First-principles data

AlInBi₄Se₈ (aluminum indium bismuth selenide) in P2/m; hybrid DFT (HSE06) (remark: doubtful: it includes the strain energy of another functional's geometry); mixing enthalpy with respect to Pbam InBi₂Se₄ and Pbam AlBi₂Se₄: 11.48 meV/atom